Relaxed structures from a DFT study of these cases:
- an O vacancy with added Cl near the interface of amorphous Al2O3 on ZnO(11-20)
- an O vacancy near the interface of amorphous Al2O3 on ZnO(11-20)

They can include metastable forms and reference structures, such as a clean host or a free molecule. Learned potentials proposed many of the starting structures, and made any amorphous part.

A periodic cell (Al50ClO138Zn64, net moment 1 μB), relaxed in r2SCAN:
253
Lattice="11.2082 0 0 0 10.4233 0 0 0 24.4161" pbc="T T T"
Zn 7.51 2.733 0.255
O 3.931 7.183 0.504
O 9.7 1.758 0.593
O 7.541 4.668 0.643
Zn 3.817 5.186 0.619
O 7.563 10.087 0.562
Zn 9.557 10.23 0.593
O 3.788 2.102 0.848
Zn 1.875 2.646 0.806
O 1.863 4.635 0.754
O 9.466 7.306 0.838
Zn 1.985 7.935 0.763
Zn 7.636 7.971 0.804
O 1.989 9.841 0.771
Zn 3.734 0.096 0.938
Zn 9.299 5.28 0.966
O 6.742 2.122 2.158
Zn 6.644 5.235 2.23
Zn 4.83 7.832 2.237
Zn 6.739 0.163 2.279
Zn 10.36 2.544 2.261
O 4.739 4.672 2.27
O 6.683 7.23 2.325
O 4.89 9.824 2.316
O 10.393 9.795 2.33
Zn 1.042 10.421 2.34
O 1.05 1.983 2.392
Zn 4.894 2.71 2.395
O 10.415 4.54 2.366
O 1.132 7.203 2.417
Zn 10.492 7.842 2.419
Zn 1.042 5.253 2.472
Zn 7.629 2.648 3.839
Zn 3.922 0.004 3.945
O 3.926 1.986 3.94
O 9.486 1.986 3.928
O 7.593 4.619 3.891
Zn 3.888 5.247 3.947
O 3.92 7.223 3.877
Zn 7.636 7.83 3.925
O 7.628 9.816 3.862
Zn 9.495 0.01 3.951
Zn 2.046 2.588 3.985
O 2.039 4.567 3.994
Zn 9.469 5.185 3.999
O 9.493 7.164 3.967
Zn 2.062 7.858 4.006
O 2.047 9.827 3.962
Zn 6.731 0.006 5.502
O 6.734 1.984 5.498
Zn 10.453 2.581 5.539
O 4.838 4.581 5.542
Zn 6.71 5.198 5.539
O 6.712 7.177 5.537
Zn 4.857 7.811 5.51
Zn 10.461 7.798 5.546
O 4.869 9.786 5.54
O 1.116 1.964 5.605
Zn 4.863 2.605 5.56
O 10.449 4.558 5.584
Zn 1.108 5.186 5.618
O 1.119 7.167 5.595
O 10.453 9.777 5.552
Zn 1.111 10.412 5.583
Zn 7.681 2.58 7.117
O 3.948 7.159 7.139
Zn 7.66 7.791 7.118
O 7.674 9.767 7.111
Zn 3.933 10.398 7.147
O 9.546 1.94 7.182
O 3.943 1.95 7.178
Zn 2.07 2.57 7.216
O 2.063 4.545 7.22
O 7.659 4.556 7.154
Zn 3.927 5.181 7.177
Zn 9.534 5.161 7.22
O 9.517 7.143 7.152
Zn 2.088 7.784 7.185
O 2.069 9.761 7.187
Zn 9.543 10.389 7.188
Zn 4.878 7.791 8.739
Zn 10.556 7.779 8.66
Zn 6.749 10.416 8.707
O 6.788 1.963 8.789
Zn 10.499 2.532 8.787
Zn 4.906 2.565 8.773
O 4.873 4.54 8.796
O 10.473 4.506 8.839
Zn 6.742 5.154 8.779
O 1.173 7.108 8.812
O 6.738 7.141 8.783
O 10.498 9.747 8.813
O 4.89 9.764 8.764
Zn 1.153 10.391 8.802
O 1.172 1.942 8.877
Zn 1.139 5.123 8.851
Zn 7.891 7.782 10.153
O 3.931 7.091 10.332
O 9.668 7.069 10.28
O 7.774 9.697 10.255
Zn 3.907 10.396 10.335
O 4.002 1.945 10.413
O 9.594 1.89 10.445
Zn 7.742 2.633 10.364
O 7.662 4.618 10.431
Zn 3.95 5.101 10.418
Zn 2.089 7.742 10.397
O 2.058 9.706 10.414
Zn 2.128 2.545 10.492
O 2.064 4.532 10.494
Zn 9.587 5.058 10.504
Zn 9.63 10.342 10.478
Zn 10.626 7.773 11.807
Zn 6.862 10.291 11.845
O 4.963 9.761 11.903
O 6.804 1.849 11.988
Zn 10.684 2.302 12.021
Zn 4.703 7.726 11.955
Zn 4.894 2.495 12.077
O 10.568 4.283 12.111
O 4.939 4.507 12.087
O 1.374 1.769 12.19
Zn 1.192 5.06 12.212
Zn 6.842 5.229 12.175
O 1.228 7.142 12.211
O 10.512 9.662 12.193
Zn 1.242 10.242 12.156
O 6.362 7.13 12.658
Cl 9.041 6.617 13.041
O 8.046 4.066 13.188
O 2.712 9.371 13.221
O 7.954 9.433 13.234
O 9.322 1.516 13.446
Al 7.754 2.382 13.403
O 2.486 4.132 13.402
O 3.665 6.73 13.416
O 3.816 1.551 13.468
Al 4.216 10.257 13.486
Al 4.022 5.002 13.564
Al 2.255 7.735 13.59
Al 9.754 4.596 13.729
Al 2.22 2.366 13.817
Al 6.836 8.251 13.929
Al 9.57 9.906 13.91
O 0.562 2.85 14.386
O 0.152 5.502 14.407
O 5.667 9.671 14.436
O 11.1 0.216 14.621
O 6.707 1.947 14.771
Al 10.404 1.885 14.899
O 4.903 4.224 14.871
O 9.928 8.335 14.889
O 1.347 8.085 15.105
O 9.513 3.601 15.187
Al 11.116 7.054 15.204
Al 6.81 0.274 15.405
Al 1.255 4.309 15.359
O 7.343 7.496 15.47
O 8.552 10.397 15.564
O 2.425 0.332 15.742
Al 0.977 9.822 15.744
O 2.515 2.945 15.776
O 2.673 5.503 15.783
Al 6.157 3.227 15.929
Al 3.766 4.135 16.274
O 6.873 4.871 16.256
O 4.865 7.712 16.329
Al 8.914 7.796 16.277
Al 6.188 6.495 16.525
O 10.194 1.741 16.673
O 10.232 6.619 16.666
Al 3.15 1.486 16.882
O 4.654 2.676 16.938
Al 9.976 3.482 16.889
O 0.352 4.319 16.946
O 6.266 0.089 17.048
Al 3.366 6.73 17.003
Al 9.446 0.137 17.142
O 11.092 9.687 17.242
O 7.29 2.731 17.312
O 4.572 5.397 17.454
O 8.694 8.786 17.706
Al 4.97 9.107 17.656
O 1.667 6.843 17.759
O 3.897 0.055 17.889
Al 7.426 4.567 17.921
Al 0.126 5.908 18.027
O 7.15 6.567 18.056
Al 6.99 1.267 18.225
O 9.184 4.421 18.192
O 2.125 1.616 18.438
O 3.853 7.862 18.449
O 8.635 0.733 18.64
O 2.771 4.182 18.835
Al 7.561 8.086 18.891
Al 11.083 9.012 18.899
Al 4.498 4.506 19.036
Al 1.301 3.078 19.092
O 6.115 9.113 19.137
Al 2.792 0.165 19.235
O 6.249 4.148 19.22
O 10.64 7.297 19.162
Al 2.33 7.668 19.183
O 1.608 9.257 19.347
O 10.838 2.403 19.369
O 0.376 4.764 19.455
Al 9.947 3.957 19.8
O 6.253 1.486 19.908
Al 9.658 1.268 20.101
O 10.362 9.957 20.209
O 8.617 2.775 20.328
Al 5.7 10.27 20.448
Al 6.945 3.137 20.538
O 2.16 6.65 20.513
O 8.123 7.744 20.512
Al 2.299 4.822 20.677
Al 9.757 6.961 20.694
O 3.897 10.323 20.672
O 4.172 4.749 20.773
O 1.774 3.047 20.856
O 9.441 5.231 20.945
O 6.847 4.396 21.808
O 11.019 7.634 21.783
O 6.631 9.672 21.825
O 1.369 0.193 22.027
O 10.135 1.198 21.977
Al 10.87 9.953 21.972
Al 5.258 5.101 22.105
O 5.438 6.862 22.137
Al 7.085 7.802 22.121
Al 1.637 2 22.21
Al 1.586 7.096 22.171
O 1.813 5.269 22.374
Al 3.118 10.132 22.359
O 2.91 8.29 22.54
Al 8.616 4.952 22.557
O 3.283 1.6 22.731
O 8.473 6.815 22.782
O 8.75 3.29 23.107
Al 10.108 2.29 23.378
Al 4.564 7.943 23.404
O 10.166 9.238 23.447
O 0.661 2.824 23.488
O 4.601 4.191 23.497
O 6.112 1.597 23.604
O 10.277 5.319 23.607
Al 10.224 7.374 23.565
O 4.507 9.829 23.567
Al 6.351 10.189 23.593
Al 4.545 2.417 23.671
Al 0.82 5.053 23.776
O 6.378 8.27 23.8
O 0.862 6.982 23.926

A periodic cell (Al50ClO138Zn64, charge +1), relaxed in r2SCAN:
253
Lattice="11.2082 0 0 0 10.4233 0 0 0 24.4161" pbc="T T T"
Zn 7.549 2.751 0.256
O 3.922 7.212 0.508
O 9.685 1.809 0.568
Zn 3.819 5.207 0.619
O 7.555 10.117 0.589
Zn 9.55 10.277 0.603
O 7.544 4.675 0.668
O 3.772 2.142 0.816
Zn 1.843 2.671 0.769
O 1.846 4.683 0.78
Zn 1.992 7.982 0.823
O 1.985 9.882 0.798
Zn 3.733 0.135 0.93
O 9.446 7.373 0.852
Zn 7.605 8.018 0.853
Zn 9.281 5.341 0.987
O 6.718 2.142 2.176
Zn 6.628 5.242 2.246
Zn 6.716 0.188 2.305
Zn 10.341 2.574 2.264
O 4.717 4.691 2.28
Zn 4.809 7.85 2.268
O 4.867 9.843 2.322
O 10.38 9.834 2.341
Zn 1.03 0.04 2.361
O 1.038 2.029 2.385
Zn 4.866 2.724 2.393
O 10.395 4.574 2.375
O 1.108 7.224 2.442
O 6.662 7.242 2.36
Zn 1.025 5.268 2.521
Zn 10.469 7.881 2.454
O 3.899 2 3.941
O 9.466 2.004 3.93
Zn 7.603 2.663 3.858
O 7.563 4.636 3.918
O 3.892 7.234 3.902
O 7.604 9.823 3.878
Zn 3.893 0.015 3.955
Zn 9.468 0.026 3.968
Zn 2.017 2.602 4.005
O 2.018 4.582 4.035
Zn 9.441 5.204 4.009
Zn 3.867 5.255 3.97
O 9.468 7.186 3.994
Zn 7.601 7.835 3.982
Zn 2.031 7.868 4.049
O 2.019 9.84 3.982
Zn 6.696 0.002 5.52
O 6.699 1.983 5.503
O 4.832 9.787 5.548
O 1.093 1.971 5.628
Zn 4.825 2.605 5.579
Zn 10.424 2.58 5.564
O 4.8 4.584 5.573
O 10.423 4.558 5.574
Zn 6.67 5.206 5.568
O 1.081 7.168 5.625
O 6.68 7.185 5.6
Zn 4.816 7.809 5.555
Zn 10.422 7.803 5.6
O 10.424 9.783 5.564
Zn 1.081 10.416 5.61
Zn 1.082 5.184 5.673
Zn 7.653 2.563 7.125
O 7.647 9.752 7.109
O 3.901 1.941 7.188
O 9.518 1.927 7.199
O 7.618 4.542 7.171
Zn 3.888 5.166 7.228
Zn 9.494 5.158 7.201
O 3.893 7.149 7.171
O 9.474 7.139 7.195
Zn 7.616 7.777 7.224
O 2.028 9.746 7.205
Zn 3.887 10.386 7.161
Zn 9.514 10.373 7.215
Zn 2.024 2.565 7.272
O 2.025 4.54 7.272
Zn 2.017 7.762 7.252
Zn 6.721 10.368 8.714
O 6.736 1.924 8.769
Zn 4.854 2.543 8.801
Zn 10.459 2.531 8.838
O 4.855 4.518 8.834
O 10.426 4.5 8.777
Zn 6.719 5.137 8.805
Zn 10.43 7.719 8.789
Zn 4.853 7.757 8.772
O 4.859 9.734 8.752
O 10.463 9.697 8.815
Zn 1.102 10.377 8.827
O 1.13 1.926 8.924
O 1.076 7.074 8.851
O 6.714 7.114 8.879
Zn 1.098 5.074 8.952
O 7.737 9.627 10.236
Zn 7.733 2.558 10.324
O 3.907 7.052 10.348
Zn 3.871 10.365 10.325
O 3.936 1.908 10.418
O 9.505 7.061 10.436
Zn 2.058 7.702 10.409
O 2.041 9.674 10.394
O 9.548 1.811 10.454
O 2.077 4.49 10.545
O 7.639 4.54 10.46
Zn 9.582 5.038 10.499
Zn 3.913 5.064 10.473
Zn 7.645 7.685 10.503
Zn 9.589 10.274 10.481
Zn 2.046 2.515 10.608
O 10.696 4.228 11.784
Zn 6.804 10.275 11.772
O 6.721 1.806 11.921
Zn 10.605 7.691 11.867
O 4.944 9.691 11.867
Zn 10.669 2.37 12.041
Zn 4.618 7.667 12.009
Zn 4.78 2.46 12.098
Zn 6.718 5.142 12.074
O 1.225 7.152 12.149
O 4.861 4.464 12.172
O 10.506 9.613 12.165
Zn 1.271 10.154 12.172
O 1.343 1.669 12.295
Zn 1.131 4.982 12.349
O 6.513 7.183 12.368
O 2.739 9.197 13.199
O 7.967 9.458 13.169
Cl 9.113 6.193 13.29
Al 7.6 2.246 13.373
O 3.833 1.453 13.497
O 9.235 1.574 13.456
O 2.516 4.001 13.532
O 7.424 3.962 13.492
O 3.716 6.652 13.479
Al 4.198 10.151 13.455
Al 4.009 4.905 13.74
Al 2.19 7.549 13.662
Al 6.893 8.22 13.789
Al 9.598 9.922 13.817
Al 2.188 2.186 14.011
O 0.789 5.835 14.339
O 5.666 9.522 14.383
O 0.546 2.912 14.455
O 11.035 0.291 14.575
Al 8.317 4.752 14.743
O 9.987 8.341 14.722
O 6.658 1.716 14.779
Al 10.351 1.988 14.851
O 4.944 4.13 15.044
Al 11.192 7.115 15.166
O 1.38 8.219 15.17
Al 1.395 4.375 15.269
Al 6.796 0.067 15.412
O 9.444 3.645 15.352
O 7.377 7.55 15.395
O 2.315 0.533 15.509
O 8.549 10.221 15.594
Al 0.938 9.899 15.665
O 2.881 5.483 15.848
O 2.51 2.958 15.882
Al 5.996 2.951 15.885
O 7.193 5.035 16.085
Al 8.971 7.986 16.166
O 4.926 7.745 16.371
Al 6.251 6.549 16.525
O 10.199 1.734 16.632
Al 3.74 4.061 16.567
O 10.242 6.69 16.583
Al 3.103 1.44 16.836
O 0.423 4.411 16.898
O 4.647 2.45 16.952
Al 10.132 3.457 16.979
Al 3.481 6.715 17.022
O 6.257 0.071 17.07
Al 9.462 0.162 17.133
O 7.196 2.823 17.25
O 11.106 9.716 17.199
O 4.846 5.407 17.443
O 1.746 6.849 17.739
O 8.744 8.8 17.724
Al 4.988 9.076 17.694
O 3.759 10.323 17.737
Al 7.484 4.605 17.881
Al 0.181 5.962 17.955
O 7.203 6.567 18.05
Al 6.975 1.322 18.19
O 9.25 4.446 18.196
O 2.139 1.57 18.43
O 3.009 4.067 18.452
O 3.943 7.77 18.529
O 8.638 0.824 18.589
Al 7.604 8.091 18.883
Al 11.107 9.024 18.85
Al 1.436 3.115 19.004
Al 4.607 4.593 19.053
O 10.682 7.301 19.129
Al 2.809 0.126 19.198
O 6.338 4.183 19.239
Al 2.368 7.662 19.176
O 6.152 9.121 19.15
O 10.905 2.484 19.261
O 1.625 9.236 19.328
O 0.555 4.804 19.431
Al 10.04 4.016 19.796
O 6.306 1.519 19.903
Al 9.716 1.325 20.039
O 10.389 10.006 20.139
O 8.703 2.834 20.31
Al 5.761 10.296 20.45
O 2.133 6.707 20.543
O 8.157 7.763 20.508
Al 7.027 3.166 20.551
O 3.947 10.333 20.613
O 4.106 4.832 20.726
Al 9.801 7.017 20.677
O 1.877 3.117 20.786
Al 2.209 4.917 20.771
O 9.555 5.279 20.956
O 6.857 4.437 21.801
O 11.031 7.751 21.77
O 6.668 9.701 21.838
O 10.183 1.243 21.91
Al 10.891 9.98 21.923
O 1.409 0.223 21.951
Al 1.685 2.031 22.144
Al 5.25 5.136 22.073
O 5.446 6.894 22.13
Al 7.099 7.831 22.127
Al 1.578 7.2 22.193
Al 3.16 10.172 22.316
O 1.775 5.353 22.432
O 2.931 8.342 22.537
Al 8.672 5 22.557
O 3.332 1.628 22.666
O 8.497 6.856 22.778
O 8.791 3.331 23.071
Al 10.14 2.308 23.342
O 0.702 2.776 23.447
Al 4.574 7.977 23.414
O 10.152 9.322 23.428
O 4.58 4.228 23.459
O 6.135 1.635 23.606
O 10.279 5.38 23.643
Al 10.193 7.471 23.581
O 4.524 9.868 23.56
Al 6.365 10.222 23.605
Al 4.56 2.449 23.652
O 6.386 8.293 23.806
Al 0.812 5.213 23.856
O 0.84 7.096 23.943

A periodic cell (Al50ClO138Zn64, charge +1), relaxed in r2SCAN:
253
Lattice="11.2082 0 0 0 10.4233 0 0 0 24.4161" pbc="T T T"
Zn 7.488 2.73 0.261
O 3.914 7.184 0.52
O 9.677 1.757 0.6
Zn 3.8 5.184 0.624
O 7.542 10.08 0.586
Zn 9.535 10.227 0.598
O 7.522 4.646 0.697
Zn 1.847 2.642 0.807
O 1.843 4.636 0.765
O 9.443 7.303 0.847
Zn 1.962 7.933 0.769
Zn 7.61 7.962 0.82
O 1.973 9.836 0.804
Zn 3.719 0.096 0.94
O 3.763 2.103 0.859
Zn 9.282 5.273 0.96
O 6.711 2.114 2.193
Zn 4.805 7.833 2.248
Zn 6.714 0.157 2.295
Zn 10.331 2.547 2.265
O 4.711 4.675 2.29
Zn 6.618 5.237 2.259
O 4.862 9.824 2.337
O 10.367 9.795 2.348
Zn 1.015 0.001 2.354
O 1.024 1.988 2.405
Zn 4.867 2.711 2.401
O 10.39 4.543 2.384
O 1.105 7.204 2.435
O 6.66 7.233 2.36
Zn 10.462 7.84 2.427
Zn 1.018 5.253 2.475
O 9.461 1.991 3.943
Zn 7.602 2.654 3.855
O 7.567 4.625 3.928
O 3.894 7.231 3.901
O 7.601 9.818 3.891
Zn 3.893 0.011 3.952
Zn 9.466 0.014 3.959
O 3.897 1.994 3.958
Zn 2.017 2.596 3.99
O 2.011 4.576 4.012
Zn 9.444 5.193 4.005
Zn 3.859 5.254 3.957
O 9.466 7.173 3.99
Zn 7.604 7.832 3.966
Zn 2.033 7.864 4.018
O 2.019 9.834 3.985
Zn 6.702 0.011 5.523
O 6.707 1.991 5.522
Zn 10.426 2.591 5.546
Zn 4.829 7.823 5.529
Zn 1.08 0 5.596
O 1.09 1.977 5.62
Zn 4.838 2.617 5.567
O 4.811 4.595 5.559
O 10.421 4.568 5.601
Zn 1.077 5.202 5.624
Zn 6.683 5.218 5.563
O 1.087 7.181 5.616
O 6.688 7.196 5.601
Zn 10.425 7.809 5.57
O 4.838 9.798 5.556
O 10.424 9.789 5.572
Zn 7.655 2.59 7.132
O 7.647 9.776 7.131
O 3.917 1.967 7.191
O 9.521 1.955 7.195
Zn 2.045 2.588 7.224
O 2.033 4.565 7.231
O 7.63 4.567 7.178
Zn 3.897 5.198 7.188
Zn 9.504 5.173 7.23
O 3.905 7.177 7.16
O 9.482 7.151 7.174
Zn 2.039 7.798 7.213
Zn 7.627 7.8 7.212
O 2.038 9.776 7.203
Zn 3.9 10.414 7.155
Zn 9.51 10.402 7.202
Zn 4.86 7.803 8.746
Zn 10.452 7.788 8.724
Zn 6.732 10.4 8.74
O 6.766 1.957 8.798
Zn 10.476 2.544 8.8
Zn 4.894 2.581 8.776
O 10.444 4.521 8.85
O 4.855 4.556 8.799
Zn 6.72 5.191 8.794
O 1.097 7.133 8.835
O 4.86 9.778 8.766
O 10.466 9.76 8.822
Zn 1.115 10.403 8.815
O 1.149 1.956 8.883
Zn 1.105 5.147 8.857
O 6.718 7.169 8.884
Zn 3.879 -0.001 10.333
O 3.887 7.101 10.324
O 9.561 7.102 10.338
O 7.738 9.682 10.279
O 9.578 1.877 10.446
O 3.985 1.971 10.415
Zn 7.737 2.63 10.361
O 7.656 4.608 10.418
Zn 3.926 5.115 10.419
Zn 2.053 7.759 10.4
O 2.039 9.722 10.412
Zn 2.107 2.56 10.498
O 2.043 4.546 10.484
Zn 9.569 5.091 10.515
Zn 7.686 7.733 10.49
Zn 9.587 10.318 10.495
Zn 10.612 7.764 11.826
Zn 6.843 10.345 11.848
Zn 4.677 7.763 11.927
O 4.947 9.787 11.884
O 6.79 1.885 11.991
Zn 10.668 2.304 12.02
Zn 4.876 2.515 12.086
O 10.555 4.29 12.104
O 4.943 4.539 12.081
O 1.361 1.775 12.185
Zn 1.176 5.06 12.217
Zn 6.842 5.196 12.152
O 1.228 7.14 12.218
O 10.519 9.66 12.187
Zn 1.235 10.248 12.171
O 6.481 7.245 12.386
Cl 9.043 6.606 13.085
O 8.042 4.075 13.192
O 2.716 9.366 13.207
O 7.981 9.452 13.19
O 9.322 1.528 13.438
Al 7.751 2.391 13.414
O 2.495 4.133 13.362
O 3.717 6.758 13.406
O 3.807 1.557 13.46
Al 4.21 10.264 13.48
Al 4.014 5.011 13.564
Al 2.267 7.732 13.596
Al 9.761 4.588 13.741
Al 2.213 2.377 13.819
Al 6.871 8.257 13.844
Al 9.576 9.914 13.911
O 0.55 2.868 14.372
O 0.154 5.506 14.408
O 5.684 9.656 14.388
O 11.107 0.224 14.61
O 6.694 1.94 14.764
Al 10.402 1.89 14.899
O 4.898 4.225 14.857
O 9.925 8.343 14.889
O 1.348 8.089 15.1
O 9.503 3.595 15.192
Al 11.114 7.06 15.211
Al 6.802 0.263 15.395
Al 1.238 4.314 15.373
O 7.32 7.477 15.395
O 8.546 10.402 15.542
O 2.425 0.338 15.726
Al 0.974 9.828 15.745
O 2.503 2.953 15.758
O 2.67 5.509 15.756
Al 6.148 3.219 15.927
O 6.859 4.867 16.245
Al 3.76 4.137 16.263
O 4.852 7.714 16.32
Al 8.885 7.777 16.255
Al 6.175 6.496 16.498
O 10.188 1.732 16.668
O 10.214 6.613 16.658
Al 3.145 1.484 16.88
O 4.641 2.671 16.919
Al 9.964 3.471 16.899
O 0.339 4.317 16.95
O 6.253 0.082 17.033
Al 3.357 6.731 16.999
Al 9.433 0.126 17.133
O 11.086 9.686 17.238
O 7.277 2.728 17.309
O 4.557 5.393 17.443
O 8.666 8.789 17.671
Al 4.959 9.103 17.656
O 1.657 6.839 17.752
O 3.885 0.051 17.885
Al 7.414 4.57 17.91
Al 0.11 5.911 18.028
O 7.15 6.583 18.017
Al 6.978 1.259 18.219
O 9.17 4.422 18.19
O 2.117 1.619 18.433
O 3.847 7.853 18.447
O 8.624 0.726 18.633
O 2.759 4.185 18.837
Al 7.553 8.092 18.879
Al 11.084 9.02 18.901
Al 4.484 4.517 19.038
Al 1.29 3.079 19.093
O 6.107 9.119 19.133
Al 2.785 0.169 19.235
O 6.237 4.159 19.212
O 10.627 7.306 19.154
Al 2.322 7.664 19.181
O 1.606 9.256 19.345
O 10.824 2.406 19.358
O 0.362 4.767 19.454
Al 9.935 3.959 19.798
O 6.242 1.487 19.902
Al 9.646 1.269 20.096
O 10.354 9.96 20.209
O 8.606 2.776 20.328
Al 6.932 3.14 20.527
O 2.143 6.652 20.514
O 8.107 7.743 20.505
Al 5.691 10.271 20.451
Al 2.286 4.823 20.681
Al 9.746 6.968 20.688
O 3.888 10.325 20.674
O 4.159 4.75 20.777
O 1.756 3.047 20.86
O 9.431 5.236 20.94
O 6.834 4.394 21.805
O 11.002 7.638 21.786
O 6.614 9.67 21.835
O 1.355 0.191 22.034
O 10.12 1.2 21.98
Al 10.854 9.953 21.976
Al 5.245 5.099 22.11
O 5.422 6.86 22.147
Al 7.067 7.801 22.123
Al 1.621 1.998 22.213
Al 1.571 7.099 22.172
O 1.8 5.272 22.38
Al 3.106 10.132 22.359
Al 8.604 4.952 22.541
O 2.895 8.29 22.55
O 3.268 1.599 22.739
O 8.454 6.811 22.785
O 8.735 3.3 23.122
Al 10.089 2.29 23.383
Al 4.547 7.941 23.413
O 0.645 2.818 23.498
O 4.59 4.191 23.508
O 10.148 9.239 23.455
O 6.096 1.593 23.631
O 10.262 5.322 23.612
Al 10.203 7.374 23.568
O 4.49 9.828 23.579
Al 6.335 10.184 23.606
Al 4.528 2.416 23.681
Al 0.806 5.059 23.781
O 6.362 8.267 23.811
O 0.844 6.985 23.932
